Calculated properties

r²SCAN predicts that a P-on-C substitution in hexagonal SnV4C2Se (space group P-6m2) (1-in-8 replacement) has a substitution energy of 0.43 eV. PBEsol gives orthorhombic Ba3Ge4(100) surface (space group Immm) (t_film = 8.5 Å) a surface energy of 0.52 J/m². HSE06 predicts that orthorhombic TiSiC2(010) surface (space group Pmc21) (t_film = 11.9 Å) has a surface energy of 2.28 J/m². r²SCAN predicts that a neutral Ag vacancy in MgAgF4 (space group P21/c) (24-atom cell) has a mean outward shift of the defect site's first shell of neighbours of 0.161 Å and a largest shift of a host atom of 0.355 Å. LDA gives a free-standing 2D crystal of rhombohedral GeSbTe3 (space group R3m) (number of layers: 2) a cleavage energy of 0.39 J/m². rev-vdW-DF2 predicts that a Ge-on-Mg substitution in ilmenite-type MgSiO3 (1-in-8 replacement) has a theoretical widest gap near the Fermi level of 3.982 eV and a theoretical gap between filled and empty levels of 3.982 eV. In the lab, undoped MgSiO3 (enstatite, Pbca) shows a band gap of 8.8 eV (300 K, normal-incidence specular reflectance). PBEsol predicts that rhombohedral Al4NiRh2(11-20) surface (space group R-3m) (t_film = 10.3 Å) has a surface energy of 1.88 J/m². PBEsol gives tetragonal FeBaP(101) surface (space group P4/nmm) (t_film = 10.6 Å) a mean distance to the nearest neighbour of 2.470 Å, a distance between the film's outermost nuclei of 9.411 Å and a shortest distance between two atoms of 2.148 Å. HSE06 gives CsRb2MgBr5 (space group Immm) a lattice constant a of 5.317 Å, a lattice constant b of 8.001 Å, a lattice constant c of 16.07 Å, a density of 3.536 g/cm³, a mean distance to the nearest neighbour of 2.977 Å and a shortest distance between two atoms of 2.659 Å. r²SCAN gives a neutral Nb interstitial in trigonal Nb2YBa3O9 (space group P-3m1) (30 atoms per supercell, pure elements as reference) a formation energy of 6.21 eV. HISS gives a (100) thin film of CuAuRb2Te2 (ca. 8 Å thick, in the ordered crystal's own setting, outermost Rb sites occupied by Cs) (remark: doubtful) a share of 589 nm light that the free film absorbs of 0.005 %. SevenNet-0 (machine-learned potential) predicts that the (001) surface of Ba2SnBi2 (space group Immm) (10.2 Å film) has a surface energy of 0.36 J/m². PBEsol gives trigonal Zn3ZrY2(10-10) surface (space group P-3m1) (t_film = 8.4 Å) a surface energy of 1.38 J/m². BEEF-vdW predicts that the (010) surface of LaPdGaAl2 (space group Imm2) (8.7 Å film) has a density of states within about 0.2 eV of the Fermi level of 0.686 states/eV per atom. r²SCAN gives monoclinic Al2InP3 (space group Cc) a volume of 22.0 Å³ per atom. r²SCAN predicts that tetragonal InZnZr2(100) surface (space group I4/mmm) (t_film = 8.7 Å) has a work function of 3.84 eV. optB88-vdW gives a neutral Rh vacancy in orthorhombic RhMg2Ca (space group Cmcm) (calculated in a cell of 32 atoms) a density of states within about 0.4 eV of the Fermi level of 0.494 states/eV per atom. r²SCAN predicts that an Au-on-Ag substitution in cubic AgPdY2 (space group Fm-3m) (1-in-8 replacement) has a density of states within about 0.4 eV of the Fermi level of 0.642 states/eV per atom. HSE06 gives a Sn-on-Ga substitution in monoclinic Al3GaN3P (space group Cm) (1-in-4 replacement) a theoretical widest gap near the Fermi level of 0.584 eV and a theoretical gap between filled and empty levels of 0.000 eV. HISS+SOC predicts that monoclinic ZnHg3S4(010) surface (space group Cm) (t_film = 4.0 Å) has an electron affinity of 3.78 eV. DD-RSH-CAM gives a Cu-on-Mn substitution in triclinic SnMnF6 (space group P-1) (1-in-4 replacement) a theoretical widest gap near the Fermi level of 8.499 eV, a theoretical gap between filled and empty levels of 8.499 eV, a net spin moment of the cell of 4 μB and a largest spin moment on one atom of 4.565 μB. HISS predicts that trigonal Ga2AgPd2Sc(10-10) surface (space group P-3m1) (t_film = 7.6 Å) has a density of states within about 0.2 eV of the Fermi level of 0.457 states/eV per atom. r²SCAN predicts that a Ni-on-Zn substitution in hexagonal Zn2Pd3Hf3 (space group P63/mcm) (1-in-8 replacement) has a substitution energy of 0.69 eV. rMS-RPBEl predicts that orthorhombic Ir5Mn(010) surface (space group Cmmm) (t_film = 22.7 Å) has a density of states within about 0.2 eV of the Fermi level of 0.939 states/eV per atom, a spin polarisation near the Fermi level of 24.20 % and a largest spin moment on one atom of 2.793 μB. PBE0 predicts that triclinic Hf2Ag3LiBa4S10 (space group P1) (remark: doubtful: it includes the strain energy of another functional's geometry) has an energy of mixing from Ba2Li2HfS5 and Ba2Ag2HfS5 in the C2/m structure of -0.561 meV/atom. HSE12s gives an Au-on-Cu substitution (site 1 of 3) in tetragonal Ga3Cu4Ca2Si (space group P-4m2) (doped with 12.5% gold) a density of states within about 0.4 eV of the Fermi level of 0.351 states/eV per atom. MACE-MPA-0 (machine-learned potential) gives rhombohedral SnCdCl6 (space group R-3) a formation energy of -1.05 eV per atom. r²SCAN predicts that the (001) surface of ZnSe (space group P42/mnm) (12.0 Å film) has an electron affinity of 3.62 eV. In the lab, ZnSe (cubic, F-43m) shows an electron affinity of 4.09 eV. HISS gives a Si-on-Al substitution in monoclinic AlMnCa2O5 (space group Cm) (1-in-4 replacement) a net spin moment of the cell of 17 μB and a largest spin moment on one atom of 3.781 μB. mBJ gives O substituting for N (site 2 of 3) in GaAl5N5P (space group R3) (1 in 10) a net spin moment of the cell of 1 μB and a largest spin moment on one atom of 0.313 μB. r²SCAN predicts that Cs2CaI4 (space group I4/mmm) has a volume of 51.9 Å³ per atom. LDA gives a Sb-on-Te substitution (next to 3 W) in orthorhombic MoWSe2Te2 (space group Pmm2) (1-in-8 replacement) (remark: doubtful: it includes the strain energy of another functional's geometry) a substitution energy of 1.26 eV.